| crystal | space group | case | functional | remark | result |
|---|---|---|---|---|---|
| PtAu2 | C2/m | -1.2% uniaxial strain along [100] | EAM (force field) | without LO-TO splitting | highest Γ-point phonon frequency 140 cm⁻¹ |
| CrReFeAl | Pmmm | - | PBEsol | - | mean separation ⟨d⟩ between rhenium and its 14 closest neighbors 2.688 Å |